When the reaction N-H* + MoO2Cl2 → N-MoO2Cl* + HCl at a full inhibitor layer of benzenethiol (bound by PhSH + NH2* → C6H5S* + NH3; 3.4 per nm²) on amorphous Si3N4 surface with 4.3 NH2 nm⁻² and 4.3 NH nm⁻² (1.16 nm² periodic slab, gas held at 10 Pa) is calculated with transition-state theory on HSE06-D3(BJ)//r2SCAN+rVV10 (remark: not checked against measurements; its edge-sharing tetrahedra may be unusually reactive; one patch of a glass that a learned potential made; the slab has a lower form; with estimated vibrations), the Arrhenius activation energy of the reaction from the adsorbed state at 400 °C is 1.47 eV, the log10 k_fwd (k_fwd in s⁻¹, adsorbed reactant) at 400 °C is 2.2, the log10(k_rev/s⁻¹) at 400 °C is 9.2 and the log10 γ (γ = reaction probability per collision) at 400 °C is -9.4.
We ran r2SCAN+rVV10 on tBuCOOH adsorbed on Ru(0001), with a full layer of H in fcc hollows (coverage 0.99 × 10¹⁴ cm⁻², molecular state) and found that its sum of the net atomic Bader charges over the adsorbate is -0.03 e and its adsorption-induced work function change is -0.38 eV.
We ran rev-vdW-DF2//r2SCAN+rVV10 on the reaction InCH3(g) + H* → InH(CH3)* (insertion in a surface bond) at a surface P atom on H:GaP(001)-2×2 (one H adsorbed on each dimer, 1.18 nm² slab cell) (remark: not checked against measurements) and found that its precursor-state adsorption energy before reaction (negative = bound) is -0.56 eV and its reaction energy ΔE, separated reactants → product is -1.01 eV.
We ran r2SCAN + Boltzmann transport with a constant mean free path on hexagonal ZrP [P63/mmc] (r2SCAN structure) (remark: this method missed its lab check) and found that its normal Hall coefficient at 295 K (low field along a, negative for n-type conduction) is -11.6 ×10⁻¹⁰ m³/C, its low-field ordinary RH (295 K, H ∥ c) is -4.19 ×10⁻¹⁰ m³/C and its direction-averaged initial slope dρ_H/dB of the ordinary Hall resistivity at 295 K (negative if electron-like) is -9.16 ×10⁻¹⁰ m³/C.
When the band of the Si-H stretch of SiH3 bonded to O (3 modes per cell) at the reacting site after the step O-H* + SiH3(NiPr2) → O-SiH3* + HNiPr2 on α-cristobalite SiO2(101) with 4.9 single silanols per nm² (1.6 nm² cell) is calculated with PBEsol (remark: the product may have lower forms), the bond length averaged over the stretching bonds is 1.497 Å.
We ran HSE06-D3(BJ)//r2SCAN+rVV10 with a CCSD(T) cluster correction on the etch step (*Si)SiH2Cl + H(g) → *Si• + SiH3Cl(g) (H• breaking the last Si-Si back bond) on Si(111) whose top-layer Si atoms each carry one H (simulation cell with a 1.15 nm² cross-section parallel to the surface) (remark: this method missed its lab check on barriers; no saddle was found; semilocal DFT tends to lower or remove radicals' barriers) and found that its max_(i<j) (Ej − Ei) along the reaction path, including desorption is 0.31 eV.
When Mo_i in CDO (SiCOH), CH3/Si = 2/3 (total charge +1, sample mean over the set of cells) is calculated with r²SCAN (remark: the glass is a bond-switching model), the Bader charge of Mo in the initial state of the migration is 1.32 e, the N↑ − N↓ in the initial state of migration is 3.5 μB, the minimum Mo–neighbour separation at the beginning of the migration path is 1.82 Å and the E_strain(IS) of the amorphous host, migration is 4.36 eV.
We ran LAK on r2SCAN geometries on an O atom (bonded to 2 In and 2 Zn; 3.37 Å from the defect) at an O vacancy holding one H (charge +1; as H on metal; the missing O was bonded to 4 In; nearest metals In at 2.0 Å, In at 2.2 Å, In at 2.8 Å, In at 3.0 Å and In at 3.6 Å) in amorphous ternary oxide containing indium and zinc in a mole ratio of 5 to 1 (remark: such values missed their lab check; a learned potential made the glass) and found that its ¹⁷O C_Q is -2.90 MHz.
When the point defect Ru_i in monoclinic ZrO2 (chemical potentials referenced to the elemental phases) is calculated with HSE06 (remark: a lower state may be missing; a hybrid suits this metal reservoir poorly; not checked against measurements), the defect formation energy at mid-gap is 2.85 eV, the thermodynamically stable charge state at EF = E_VBM + Eg/2 is 2 e, the E_form at the VBM (q = +4) is -5.41 eV, the E_form at the VBM (q = +3) is -4.23 eV, the E_form at the VBM (q = +2) is -2.41 eV and the E_form at the VBM (q = +1) is 0.52 eV.
We ran PBEsol on the band of the antisymmetric deformation of CH3 bonded to Si (mixed with the antisymmetric deformation of CH3 bonded to N; 6 modes per cell) at the reacting site after the step SiMe3(NMe2) → SiMe3* + NMe2* on α-Al2O3(0001) surface without adsorbates (cell covering 1.4 square nanometres) (remark: not checked against measurements; the product may have lower forms; rough, from few k-points) and found that its sum of the two in-plane components of the infrared intensity per cell is 19 km/mol.
We ran ωB97M-V//ωB97X-D3(BJ) on the gas-phase ion-pair formation e⁻ + SnHEt3 → SnEt3⁺ + H⁻ + e⁻ (remark: not checked against measurements) and found that its thermochemical threshold at 0 K is 8.56 eV.
We ran r2SCAN + Boltzmann transport with a constant mean free path on tetragonal PtBaGe3 [I4mm] (cell and coordinates from the r²SCAN meta-GGA) (remark: this method missed its lab check; the bands' parts of the mean Hall coefficient nearly cancel, so unequal scattering could change even its sign) and found that its apparent charge-carrier density from the modulus of the mean Hall constant at 295 K is 4.78 ×10²² cm⁻³ and its Hall mobility at 295 K divided by the mean free path in nm is 0.723 cm2/V·s.